Calculated properties

- Fr₂YInI₆ (francium yttrium indium iodide) (No. 225): r²SCAN hole mass (harmonic mean over directions) 0.490 m_e
- SrPbMo2O8 (I-4): LAK (remark: doubtful: it includes the strain energy of another functional's geometry) formation energy -2.55 eV per atom
- Be₅ZnO₆ (beryllium zinc oxide) (No. 157): PET-OMat-S (machine-learned potential) mean lattice thermal conductivity at 300 K 36.17 W/(m K), lattice thermal conductivity across the c axis at 300 K 35.09 W/(m K), lattice thermal conductivity along the c axis at 300 K 38.34 W/(m K), mean lattice thermal conductivity at 300 K with a single isotope of each element 37.44 W/(m K)
- Ir-Pd compound IrPd (No. 187): HSE elastic Debye temperature 243.9 K